First-principles data

We ran r2SCAN on heavily doped GaSb (F-43m) with 3.12% substitution of Sb by N ([N] = 5.5×10²⁰ cm⁻³) (non-SOC calculation, ordered array of charge-neutral dopants, undoped r2SCAN+rVV10 cell parameters) (remark: not checked against measurements; the doped cell is a semimetal; the conduction band edge is ill-defined) and found that its doping-induced shift of the lowest level of the split conduction band edge is -0.847 eV, its spectral weight of the lowest sublevel of the split CBM is 39 %, its energy shift on doping of the second-lowest component of the split conduction band minimum is 0.160 eV and its spectral weight of the first excited sublevel of the split conduction band minimum (CBM) is 45 %.

We ran r2SCAN on an O atom (neighbours Ga at 1.86 Å (which has 4 O), Ga at 1.88 Å (4 O), Zn at 1.95 Å (4 O); 2.94 Å from the defect) at an O vacancy (charge +2; the missing O was bonded to 2 Ga and 1 Zn; nearest metals Ga at 2.3 Å, Ga at 2.5 Å, Ga at 2.6 Å, Zn at 3.1 Å and Ga at 3.4 Å) in amorphous Ga-Zn oxide (Ga:Zn = 2:1) (remark: not checked against measurements; a learned potential made the glass; without the cell's charged background, about 0.2 eV higher per unit of positive charge; with the core hole its sign may differ) and found that its initial-state O 1s core-level binding energy shift relative to the O average in the defect-free film is -0.49 eV and its initial-state O 1s core-level shift (CLS) from the same atom's binding energy in the pristine structure is -0.25 eV.

We ran BEEF-vdW on rev-vdW-DF2 geometries on an ordered monolayer of the amine C8H19N (R-NH2 → RNH2*, R = octyl) on pristine Ni(111) (packing density 4.81 molecules/nm², 1 per supercell) (remark: not checked against measurements; uncertain by about 0.2 μB) and found that its change in the ferromagnetic slab's spin magnetic moment on monolayer formation is -0.2 μB per molecule.

When the etch step (*O)SiF3 + HCl(g) + NH3(g) → *OH + NH3(g) + SiClF3(g) (HCl breaking the last Si-O back bond, with NH3 as the proton's relay; once the site has reacted with 1 HF) on α-quartz SiO2(0001) slab at a geminal hydroxyl coverage of 9.7 OH/nm² (1.44 nm² slab model) is calculated with r2SCAN+rVV10 (remark: a proton is already shared or passed in the adsorbed state; the saddle covers only a later part of the step), the ZPE correction to the activation energy from the adsorbed state is -0.05 eV.